compound; case; functional; result
wurtzite GaN; nearest-neighbor Sc_Ga–Fe_Ga pair, charge +1, spin 2, about C1 symmetry, nucleus: Ga with 4 N at 1.92 to 1.97 Å, 3.24 Å from the atom with the most spin; r2SCAN on HSE06 geometries; "nuclear quadrupole coupling constant (NQCC) of gallium-69 13.7 MHz; integrated spin magnetization in the atom's Voronoi volume 0.015 electrons"
beta-Ga2O3; nearest-neighbor Cl_O–Ca_Ga pair, charge +2, spin 1, on the Ga site with 4 O at a mean 1.84 Å and the O site with 3 Ga at a mean 1.91 Å, about C1 symmetry, nucleus: Ga with 6 O at 1.90 to 2.20 Å, 2.0 Å from the atom with the most spin; HSE06; "nuclear quadrupole coupling constant (NQCC) of gallium-69 18.6 MHz; η 0.22; integrated spin magnetization in the atom's Voronoi volume -0.007 electrons; spin-up minus spin-down s occupation in the atom's PAW sphere -0.003 electrons; p-projected spin magnetization within the atom's PAW sphere -0.007 electrons; d contribution to the site's PAW-sphere spin magnetisation -0.001 electrons"